Calculated properties

r2SCAN+rVV10//rev-vdW-DF2 gives the reaction Ru(chd)(CO)3* + O* → Ru(cyclo[CH2CHCHCHCHCH])(CO)3* + OH* on Ru(10-15) precovered with 5.9 O per nm² (1.69 nm² cell, chd: 1,3-cyclohexadiene) (remark: the same calculation in rev-vdW-DF2 missed its lab check on clean surfaces' barriers; the layer rearranges into a higher form than its reference, and a lower one may exist; the search may have missed a lower arrangement of the layer; it binds differently on the clean surface; the clean surface's cell may differ in width) a change in apparent activation energy relative to the clean surface, both measured from the gas phase of 2.30 eV.
PBEsol gives the band of the Si-O stretch of OH bonded to Hf and Si (one mode per cell) at the reacting site after the step O-Hf(OMe)3* + H2S → O-Hf(OMe)2(SH)* + MeOH (earlier: Hf(OMe)4 monomer binds at O-H and loses OMe as MeOH) on α-cristobalite SiO₂(101) with a single-silanol density of 4.9 nm⁻² (computational cell 1.6 nm² in area) (remark: not checked against measurements; the product may have lower forms; less sure, as it couples to atoms that were held; rough, from few k-points) an integrated IR absorption intensity per cell, summed over both in-plane polarisations of 480 km/mol.
r2SCAN+rVV10 gives the etch step Br2(g) → Br (held as an anion, near the surface but with no covalent bond to it) + Br (on a further Ge and a further Ge), with the surface's Ge-Ge parted (the first reaction of Br2 near the Ge-Ge back bond of (*Ge)2GeBr2; once the site has reacted with 1 HBr) on germanium (100) surface in the 2×1 reconstruction with one hydrogen atom at each end of every dimer (simulation box with 1.28 nm² in-plane area) (remark: so low a frequency is only rough) a TS imag. freq. (lower limit) of 46 1/cm.
HSE06 predicts that O_i in amorphous InGaZnO₄ with a low mass density of 4.75 g/cm³ (site where it relaxes to a peroxide ion in the 0 charge state, one O coordinated to In at 2.17 and 2.25 Å, the other to Zn at 2.09 Å and In at 2.16 Å, Fermi level at the CBM, relative to ½O₂) (remark: a learned potential made the glass; not checked against measurements, and a related check on crystals missed; a single hole may be bound too weakly; one site in one model; includes a lasting rearrangement of the glass) has a formation energy in charge state -1 of -0.04 eV.
r2SCAN gives F on O's site next to Mg on Ti's site in tetragonal SrTiO3 (I4/mcm) (charge -1, on the O site with 2 Ti at 1.96 Å and 4 Sr at 2.76 Å) (remark: such values missed their lab check) an initial-state O 1s core-level binding-energy shift relative to the perfect crystal, averaged over 4 atoms 2.2 Å from the defect center of -0.32 eV, an initial-state O 1s core-level binding energy shift relative to the pristine crystal for an atom 3.0 Å from the defect center of -0.29 eV, an initial-state O 1s core-level binding energy shift relative to the pristine crystal for an atom 3.4 Å from the defect center of 0.03 eV, an initial-state O 1s core-level binding-energy shift relative to the perfect crystal, averaged over 2 atoms 3.5 Å from the defect center of 0.01 eV, an initial-state O 1s core-level binding energy shift relative to the pristine crystal for an atom 3.6 Å from the defect center of 0.05 eV and an initial-state O 1s core-level binding energy shift relative to the pristine crystal for an atom 4.9 Å from the defect center of 0.39 eV.
PBEsol ΔSCF on r2SCAN+rVV10 geometries predicts that an F atom (bonded to Mo; accepting an H bond from O; one of 5 alike) of intact adsorbed MoF6 on (0001) face of wurtzite-structure ZnO after hydroxylation, carrying 5.6 OH bridges per nm² (adsorbed at a surface density of 0.92 × 10¹⁴ per cm²) (remark: not checked against measurements; the slab has an unscreened polarization field; partly dissociated, with a bond stretched by over 18%; a bond of the surface opens) has an E_B(F 1s) − E_B(F 1s, F bonded to Mo in MoF₆ gas) of -5.39 eV.
RPBE//rev-vdW-DF2 gives the reaction HI* + O* → OH* + I* on Al/Cu-terminated η2-CuAl(001) (axes b < c < a) a reaction barrier referenced to the separately adsorbed reactants of 0.36 eV.
PW6B95-D3(BJ)//ωB97X-D3(BJ) gives gas-phase ligand exchange between Si(CH₃)₄ and SiH₃N(CH₃)₂ to give Si(CH₃)₃(N(CH₃)₂) and SiH₃CH₃ (remark: not checked against measurements) an activation enthalpy at 298 K relative to the separated reactants on the singlet surface of 202.9 kJ/mol.
r2SCAN gives a NH-decorated O vacancy near the interface of amorphous Al₂O₃ on a β-Ga₂O₃(2̄01) substrate (β-Ga₂O₃, d = 1.1 Å from interface 1) (remark: one site in one model; not checked against measurements) a passivation reaction energy (negative if exothermic) exchanging atoms with N2 molecules and H2 molecules (Fermi level at mid-gap of β-Ga2O3) of -1.77 eV and a passivation reaction energy (negative if exothermic) from NH3, releasing H2 (Fermi level at mid-gap of β-Ga2O3) of -0.78 eV.
r2SCAN with half a core hole gives an O atom (neighbours Zn at 1.98 Å (which has 5 O), Zn at 2.02 Å (4 O), In at 2.20 Å (6 O), In at 2.33 Å (5 O)) in amorphous In-Ga-Zn oxide (In:Ga:Zn = 5:1:6) (defect-free, quenched sample 5, 1 eV broadening, energy scale calibrated to ZnO's measured peak) (remark: not checked against measurements; a learned potential made the glass) an O K-edge absorption cross section at the 1st of 5 peaks of 1.31 Mb, an O K-edge XANES peak height (absolute cross section, 2nd of 5 peaks) of 1.07 Mb, an O K-edge absorption cross section at the 3rd of 5 peaks of 0.52 Mb, an oxygen K-edge X-ray absorption cross section at peak 4 of 5 of 0.50 Mb and an oxygen K-edge X-ray absorption cross section at peak 5 of 5 of 0.39 Mb.
RPBE predicts that an O vacancy near the interface of SiO2 on relaxed Si0.25Ge0.75(001) (0.1 Å into the Si0.25Ge0.75 from interface 1, total charge 0, reaction: Si-Si + HF → Si-F + H-Si) (remark: one path at one site in one model; an end point may not be fully relaxed; the path dips below its start; the path dips below its end; not checked against measurements) has a total-energy change from initial to final state of 0.28 eV.
r2SCAN predicts that interstitial Re in amorphous NbN (relaxation started from the biggest holes in the network, averaged over sites) (remark: a learned potential made the glass) has a Bader charge of Re at rest of 0.24 e, a V_Bader(Re) at the energy minimum of 17.3 Å^3, a local magnetic moment of Re in the relaxed position of 0 Bohr magnetons and a shortest Re–X distance (X = any atom), relaxed geometry of 2.02 Å.
r2SCAN gives an In atom (bonded to 5 O; 3.53 Å from the defect) at an O vacancy (charge +2; the missing O was bonded to 3 In and 1 Zn; nearest metals Zn at 2.2 Å, In at 2.4 Å, In at 2.5 Å, In at 2.6 Å and In at 3.0 Å) in amorphous In-Ga-Zn oxide (In:Ga:Zn = 5:1:3) (remark: not checked against measurements; a learned potential made the glass; without the cell's charged background, about 0.2 eV higher per unit of positive charge; with the core hole its sign may differ) an In 1s binding energy shift without final-state effects, relative to the In average in the defect-free film of 0.23 eV and an In 1s binding energy shift in the initial-state approximation, relative to the same atom without the defect of 0.37 eV.
ωB97M-V/SMD//B3LYP-D4 predicts that Si-O bond scission in SiF₃-OSn(OH)₃ (Sn silicate cluster model) by aqueous F⁻ (3 additional explicit water molecules, 1 M etchant, associative mechanism) (remark: this method missed its lab check; the metal has fewer neighbors than in many solids, so may react far more easily than its film; the metal may hold too few waters; forms with a further bridge, which can be much lower, were left out) has a gas-phase electronic energy component of the Gibbs free energy of activation at 25 °C of 10.5 kJ/mol, a continuum solvation correction ΔΔG_solv to the free-energy barrier at 25 °C of 19.5 kJ/mol, a ΔZPE‡ at 25 °C of 0.7 kJ/mol, a thermal contribution to the activation enthalpy (excluding zero-point energy) at 25 °C of -0.3 kJ/mol and an entropy term (-TΔS) of the free energy barrier at 25 °C of 0.0 kJ/mol.
HSE06 predicts that the P–Hf complex (P_Ge–Hf_Ge) in alpha-quartz germanium oxide (charge 0, spin 1/2, about C1 symmetry, nucleus: Ge with 3 O at 1.77 to 1.79 Å, with the most spin) (remark: this charge is never the stable one; the isotropic part lacks core polarization) has an isotropic hyperfine coupling A_iso of the ⁷³Ge nucleus of -833 MHz and a b(⁷³Ge) (hyperfine tensor with A∥ = a + 2b) of -19.7 MHz.
LDA on r2SCAN+rVV10 geometries predicts that a substrate-free Hf₀.₅Zr₀.₅O₂ film with a thickness of 6 cation layers, cut parallel to the (001) plane of the polar Pca21 crystal (P along c, Hf and Zr in alternate planes, 1×2 periodicity, 2 OH⁻ on the positive polar surface and 2 H⁺ on the negative polar surface, doping 1 Be_Hf and 1 V_O per 53 Å², dopant sites in the top cation layer of the positive polar surface) (remark: not checked against measurements; includes a lasting rearrangement of the host; sensitive to the arrangement of H) has a dopant-induced shift in the vacuum-level step ΔE_vac (P+ surface minus P− surface) of 0.14 eV.
r2SCAN gives a Sc vacancy (V_Sc) in cubic scandium(III) oxide (scandium site having 6 oxygen neighbours, mean distance 2.12 Å, excess of spin-up over spin-down worth 1 μB at charge -2 and 0 μB at charge -3) (remark: one charge is never the lowest (negative U); such values missed their lab check) an effective phonon energy at charge -2, -2/-3 configuration coordinate of 40 meV, a lattice relaxation energy in charge state -3, starting from the relaxed structure of charge state -2 of 1.07 eV, a S_HR in charge state -3, from the geometry of charge state -2 of 18, an effective phonon energy at charge -3, -2/-3 configuration coordinate of 52 meV and a photoluminescence linewidth at 0 K for recombination of a conduction-band electron with the defect in charge state -2 of 0.62 eV.
r2SCAN ΔSCF on HSE06 geometries gives an N atom (bonded to 3 Si at 1.74 to 1.78 Å; 4.3 Å from the defect's centre; 4.5 Å into the amorphous Si3N4 from the interface) at an N vacancy (charge +1; 1.6 Å into the amorphous Si3N4 from the interface) in a stack of (001)Si/Si₃N₄ structure (remark: atoms' shifts narrowly missed their lab check; one small model of the interface) a N 1s binding energy shift with respect to the same atom without the defect of 0.25 eV.
r2SCAN+rVV10 predicts that the reaction Si-Si + H2S → Si-SH + H-Si of one molecule with one Si-Si bond in hydrogenated amorphous silicon carbide (SiC:H) with 42% H (modelled as Si40C44H60) (at one 2.31 Å bond picked as typical, with the attacked Si bonded to 1 H, 2 C and 1 Si, and the leaving Si to 2 C and 2 Si at angles of 103°, 113° and 114° to the bond, at the transition state) (remark: the glass is a bond-switching model; other bonds change too) has a Bader atomic charge Q of the attacked silicon centre of 2.61 e, a net Bader charge on the departing Si of 1.65 e, a partial charge (Bader) on the molecule's S of -0.36 e and a Bader charge of the transferred hydrogen of -0.66 e.
rev-vdW-DF2 predicts that the surface reaction HCHO_ads → HCO_ads + H_ads on Mo(110) with 6.2 × 10¹⁴ cm⁻² of preadsorbed I (slab area 1.12 × 10⁻¹⁴ cm² per cell) (remark: not checked against measurements) has a reaction energy with each species adsorbed separately of -0.58 eV.
LAK + Landauer transport gives the F-doped Σ3 (111)[11̄0] coherent twin grain boundary of fcc Al (substitutional (Al replaced), solute loading 2.89 atoms per nm²) (remark: the same calculation in r2SCAN missed its lab check on pure metals' clean boundaries; the solute hardly binds there; the solute's site lies off the boundary plane; may not be converged) a change in specific resistance relative to the clean grain boundary of 0.209 fΩ m², an areal resistance of 0.344 fΩ m², a ⟨R⟩, average electron reflection probability of 32.0 % and a Landauer conductance per unit area of 0.9327 ×10¹⁵ S/m².
r2SCAN predicts that Bi on C's site in WC (P-6m2) has a partial charge on bismuth from Bader analysis of -0.20 e, a μ(Bi) of 0 Bohr magnetons, a relaxation volume of 21.7 Å^3, a nearest Bi–W separation of 2.45 Å and a nearest Bi–C separation of 2.87 Å.
HISS predicts that Ir incorporated on the Zr sublattice (Ir_Zr) in monoclinic zirconium oxide (net magnetization 0 μB (q = -1), 1 μB (q = -2)) (remark: a lower electronic state was found; one charge is never the lowest (negative U); the carrier changes its orbital on the way; one vibration describes it poorly; the host also self-traps holes; from an extrapolated curve; such barriers missed their lab check, and real ones can be far lower) has a classical hole capture barrier at charge -2 from the configuration coordinate diagram of 2.41 eV and a Marcus barrier for hole capture in charge state -2 of 0.68 eV.
rev-vdW-DF2 predicts that the reaction Ni(tmeda)Cl2(g) + 3 SiH4(g) → NiSi2(s) + tmeda(g) + SiCl2(g) + 6 H2(g) (tmeda: tetramethylethylenediamine) (remark: this method missed its lab check, putting depositions too far uphill) has a ΔE_elec of reaction of -0.99 eV, a reaction Gibbs energy at 200 °C with all gaseous species at partial pressures of 1 bar of -3.70 eV, a reaction Gibbs energy at 300 °C with all gaseous species at partial pressures of 1 bar of -4.19 eV and a reaction Gibbs energy at 400 °C with all gaseous species at partial pressures of 1 bar of -4.70 eV.